Simulation summary

Hf substituting for Zr in ZrTiMo2Si4 (Pmm2) (1 in 4) was studied in r²SCAN, where its near-Fermi-level density of states (DOS, window half-width ≈ 0.4 eV) equals 0.600 states/eV per atom.
MgPdNiO₄ (Imma) was studied in BLYP, where its near-Fermi-level density of states (DOS, window half-width ≈ 0.4 eV) equals 0.349 states/eV per atom, its electron spin polarization in an energy window around E_F equals 26.85 % and its largest atomic spin magnetic moment equals 1.458 Bohr magnetons.
Within r²SCAN, titanium-site niobium (next to 3 C) in Ti₅Al₂C₂N (R3̄m) (1-in-20 replacement) is found to have a near-Fermi-level density of states (DOS, window half-width ≈ 0.4 eV) of 0.366 states/eV per atom.
Within HSE, a neutral silicon interstitial in Zr₃TiWSi₃ (P6̄c2) (supercell of 32 atoms) is found to have a near-Fermi-level density of states (DOS, window half-width ≈ 0.4 eV) of 0.366 states/eV per atom.
A neutral platinum monovacancy (next to 9 Pt and 3 Ru) in Ru₃RhPt₂ (P3m1) (supercell of 54 atoms) was studied in r2SCAN+D3(BJ), where its near-Fermi-level density of states (DOS, window half-width ≈ 0.4 eV) equals 0.991 states/eV per atom.
Within DFT-LDA, sulfur-site oxygen in Ca₂BiS (R3̄m) (1-in-7 replacement) is found to have a near-Fermi-level density of states (DOS, window half-width ≈ 0.4 eV) of 0.185 states/eV per atom.
Ni₃Sn₄ (P1̄) was studied in MS-PBEl, where its near-Fermi-level density of states (DOS, window half-width ≈ 0.4 eV) equals 0.428 states/eV per atom.
BaSr3Au8Al4Sn4 (I4mm) was studied in GGA-PBEsol (remark: doubtful), where its near-Fermi-level density of states (DOS, window half-width ≈ 0.4 eV) equals 0.424 states/eV per atom.
Within GGA-PBEsol, Pb substituting for Al (site 4 of 7) in WAl4 (Cm) (1 in 24) is found to have a near-Fermi-level density of states (DOS, window half-width ≈ 0.4 eV) of 0.270 states/eV per atom.
W substituting for Mo in TiV2MoN4 (P3m1) (1 in 4) was studied in r²SCAN, where its near-Fermi-level density of states (DOS, window half-width ≈ 0.4 eV) equals 0.400 states/eV per atom.
Within PBEsol+SOC, TiMnCrO₆ (P312) (remark: not the ground state) is found to have a near-Fermi-level density of states (DOS, window half-width ≈ 0.4 eV) of 0.356 states/eV per atom, a largest atomic spin magnetic moment of 2.632 Bohr magnetons and a largest absolute orbital contribution to an atom's magnetic moment of 0.042 Bohr magnetons.
Within rev-vdW-DF2, niobium-site lithium in Nb₃Te (Pm3̄n) (with 4.17% lithium) is found to have a near-Fermi-level density of states (DOS, window half-width ≈ 0.4 eV) of 0.571 states/eV per atom.
A neutral Pd vacancy in MgRhPdGa (F-43m) (32-atom cell) was studied in OFR2, where its near-Fermi-level density of states (DOS, window half-width ≈ 0.4 eV) equals 0.358 states/eV per atom.
Antimony-site germanium in Zr₅RuSb₃ (P6₃/mcm) (1-in-12 replacement) was studied in GGA-PBEsol, where its near-Fermi-level density of states (DOS, window half-width ≈ 0.4 eV) equals 0.707 states/eV per atom.
A neutral C interstitial in RhZn7 (Fm-3m) (32-atom cell) was studied in optB86b-vdW, where its near-Fermi-level density of states (DOS, window half-width ≈ 0.4 eV) equals 0.304 states/eV per atom.
Within r²SCAN, neutral antisite platinum on the yttrium sublattice in YPtAuIn (F4̄3m) (supercell of 32 atoms) is found to have a near-Fermi-level density of states (DOS, window half-width ≈ 0.4 eV) of 0.419 states/eV per atom.
Within HSE06+D3(BJ), neutral antisite selenium on the sulfur sublattice in TaW₃S₂Se₆ (P6̄m2) (supercell of 48 atoms) is found to have a near-Fermi-level density of states (DOS, window half-width ≈ 0.4 eV) of 0.144 states/eV per atom.
A neutral yttrium monovacancy in YAlGe (I4/mmm) (supercell of 30 atoms) was studied in DFT-LDA, where its near-Fermi-level density of states (DOS, window half-width ≈ 0.4 eV) equals 0.411 states/eV per atom.
Within DFT-LDA, Y6As5Bi (C2/m) is found to have a near-Fermi-level density of states (DOS, window half-width ≈ 0.4 eV) of 0.134 states/eV per atom.
YFeIn₅ (Pmmm) was studied in TASK, where its near-Fermi-level density of states (DOS, window half-width ≈ 0.4 eV) equals 0.327 states/eV per atom and its largest atomic spin magnetic moment equals 2.661 Bohr magnetons.
Within r²SCAN, a neutral nickel monovacancy (site 2 of 5) in TaMnNi₁₄ (P4/mmm) (supercell of 32 atoms) is found to have a near-Fermi-level density of states (DOS, window half-width ≈ 0.4 eV) of 0.939 states/eV per atom, an electron spin polarization in an energy window around E_F of -53.32 %, a total spin moment m_s of the cell of 20.37 Bohr magnetons and a largest atomic spin magnetic moment of 3.607 Bohr magnetons.
Aluminum-site bismuth (next to 6 Al and 8 Ru) in Ru₂Al₃ (I4/mmm) (1-in-15 replacement) was studied in optB88-vdW, where its near-Fermi-level density of states (DOS, window half-width ≈ 0.4 eV) equals 0.250 states/eV per atom.
A neutral sulfur monovacancy in Sc₄SeS₃ (Pm3̄m) (supercell of 32 atoms) was studied in HSE, where its near-Fermi-level density of states (DOS, window half-width ≈ 0.4 eV) equals 0.434 states/eV per atom.
TaRuGe (P6̄m2) was studied in v2-sregTM, where its near-Fermi-level density of states (DOS, window half-width ≈ 0.4 eV) equals 0.520 states/eV per atom.